{"formula": "hexagonal-diamond Ge", "sg": "P6₃/mmc", "xc": "DFT-PBEsol", "bulk modulus B_0 [GPa]": 66, "experiment": "Ge (diamond structure, Fd-3m): bulk modulus 77 GPa (single crystal)"}
{"formula": "SnSiGe₂", "sg": "R3m", "xc": "DFT-PBEsol", "lattice parameter a [Å]": 4.120, "c lattice constant [Å]": 20.27, "ρ [g cm⁻³]": 4.882, "average nearest-neighbour interatomic distance [Å]": 2.464}
{"formula": "ZrGeSi₄N₈", "sg": "Pm", "case": "biaxially strained by -3.6% in the (001) plane, cell otherwise fixed", "xc": "DFT-PBE", "average nearest-neighbour interatomic distance [Å]": 1.739, "shortest N–X distance (X in the first shell) [Å]": 1.682, "distance from N to its farthest first-shell neighbor [Å]": 1.853}
{"formula": "Ti₃Co₃Ge₂Si", "sg": "P6̄2m", "case": "-0.5% (0001) biaxial strain", "xc": "DFT (LDA)", "maximum spin magnetic moment on a single atom [μB]": 0.000}
{"formula": "PtAgCuAl", "sg": "Pmmm", "case": "-0.5% strain applied along the [010] axis", "xc": "DFT-r2SCAN", "lattice parameter a [Å]": 3.585, "lattice parameter b [Å]": 3.868, "c lattice constant [Å]": 4.154, "ρ [g cm⁻³]": 11.34, "average nearest-neighbour interatomic distance [Å]": 2.637, "shortest Cu–X distance (X in the first shell) [Å]": 2.637}
{"formula": "NiSi", "sg": "Pmmn", "xc": "DFT-r2SCAN", "remark": "doubtful: it includes the strain energy of another functional's geometry", "ΔE (vs. Pnma phase) [meV per atom]": 61.01}
{"formula": "Bi₄PO₄I", "sg": "C2/m", "case": "+0.75% (001) biaxial strain", "xc": "SevenNet-l3i5 (machine-learned potential)", "strain energy per atom [meV per atom]": 0.757, "average in-plane normal stress (+ tensile, − compressive) [GPa]": 0.787}
{"formula": "In₅GaN₆", "sg": "P3m1", "case": "biaxially strained by +3% in the (0001) plane, cell otherwise fixed", "xc": "DFT-PBEsol", "calculated energy gap [eV]": 0.00}